DFT results

We ran r²SCAN on the (210) facet of Mg8Rh5 (Fd-3m) and found that its γ_surf is 1.33 J m⁻².
We ran r²SCAN on the (103) surface of Co4GeB (Pnma) and found that its γ_surf is 1.92 J m⁻².
We ran r2SCAN+rVV10 on the (0001) facet of Ba2SbF (R-3m) (remark: perhaps lowered by a distortion) and found that its γ_surf is 0.28 J m⁻².
We ran r²SCAN on the (100) facet of Ba12Sr4Ca7Mo8O45(BO3) (P1) and found that its γ_surf is 1.02 J m⁻².
When the (001) facet of Zr12Au4C9Bi6 (C2/m) is calculated with r²SCAN, the γ_surf is 0.20 J m⁻².
When the (02-21) facet of Ti2CuAl3 (R-3m) is calculated with r²SCAN, the γ_surf is 1.79 J m⁻².
When the (210) facet of CsAgTe (Pmma) is calculated with r²SCAN, the γ_surf is 0.18 J m⁻².
When the (112) facet of Ti3V2Re4Pd (P4/mmm) is calculated with r²SCAN, the γ_surf is 3.19 J m⁻².
We ran r²SCAN on the (01-12) facet of Be4AlSi2C4N (P3m1) (remark: may be polar) and found that its γ_surf is 2.46 J m⁻².
When the (001) facet of V2O5 (vanadium pentoxide) (P4mm) is calculated with r²SCAN (remark: may be polar), the γ_surf is 0.16 J m⁻².
We ran r²SCAN on the (11-23) facet of ScMo2N3 (R32) and found that its γ_surf is 2.57 J m⁻².
We ran r²SCAN on the (10-4) facet of Hf3BN (P2_1/m) and found that its γ_surf is 2.45 J m⁻².